First-principles data

DD-r2SCANH predicts that Nb2Co2SiGe [P-4m2] (+2.4% uniaxial strain along [001]) has a computed min. direct gap of 1.681 eV. DFT (PBEsol) gives Fe$_{9}$Ge [C2/m, No. 12] a computed band gap of 0.00 eV.